Formula; Symmetry; Method; Result
MgCuAuGa; #216; r2SCAN meta-GGA; cell volume per atom 15 A^3/atom
ordered CaPt2In0.5Al1.5; #115; r2SCAN meta-GGA; "R at λ = 450 nm 59 %; R at λ = 550 nm 66 %; R at λ = 633 nm 68 %; R at λ = 650 nm 69 %"
K2CaMnBr6; #148; HSE06 hybrid DFT; calculated E_g (direct) 5.22 eV
Y2Pd2Ga3; #12; r2SCAN meta-GGA; "plasma frequency 3.99 eV; v_F,rms 5.00 ×10⁵ m/s; resistivity–mean free path product (ρλ) 17.2 ×10⁻¹⁶ Ω m²; ħω_p,min 3.28 eV; largest intraband plasma frequency 4.31 eV; ρλ product along the best axis 14.7 ×10⁻¹⁶ Ω m²"
MgZn6Ga8; #148; r2SCAN meta-GGA; "mean Bader effective charge Q_B of Mg 1.55 e; mean Bader effective charge Q_B of Zn -0.17 e; mean Bader effective charge Q_B of Ga -0.06 e"
Ba2NbWO6; Fm-3m; r²SCAN+U; net magnetic moment μ 0.0 μB per atom
Ti2CTe; #194; r2SCAN meta-GGA; "imaginary part of the interband dielectric function at 0.5 eV 64; imaginary part of the interband dielectric function at 0.75 eV 45; imaginary part of the interband dielectric function at 1 eV 34; imaginary part of the interband dielectric function at 1.25 eV 28; imaginary part of the interband dielectric function at 1.5 eV 19; imaginary part of the interband dielectric function at 2 eV 13"
La2Mg3Ni2Ga; #8; r2SCAN meta-GGA; "R at λ = 450 nm 59 %; R at λ = 550 nm 59 %; R at λ = 633 nm 59 %; R at λ = 650 nm 58 %"
CsTl5Bi2; #71; r²SCAN+rVV10; N(E_F) with SOC 0.45 per eV per atom
LiLaTiO4; #129; r2SCAN meta-GGA; "electric field gradient (EFG) V_zz at lithium nuclei 0.20 ×10²¹ V/m²; Li quadrupolar asymmetry parameter η_Q 0.00; unsigned quadrupole coupling constant (QCC) of Li 0.196 MHz; highest pure quadrupole resonance frequency of lithium 0.098 MHz; electric field gradient (EFG) V_zz at lanthanum nuclei -13.7 ×10²¹ V/m²; La quadrupolar asymmetry parameter η_Q 0.00"
CeThNi2Ge2; #164; r2SCAN meta-GGA; cell volume per atom 20 A^3/atom
Mg3Rh3Sn; #166; r2SCAN meta-GGA; "4d orbital population per Rh atom (occupied states) 8.8; occupied Rh 4d band center relative to the Fermi level -2.31 eV; 5s orbital population per Sn atom (occupied states) 1.4; occupied Sn 5s band center relative to the Fermi level -8.26 eV; 5p orbital population per Sn atom (occupied states) 3.0; occupied Sn 5p band center relative to the Fermi level -3.60 eV"